First-principles data

monoclinic Ca3Cu4Si2 (C2/m), Si_i^×, 27-atom simulation cell
functional: LDA
DOS within ~0.4 eV of EF: 0.398 states/eV per atom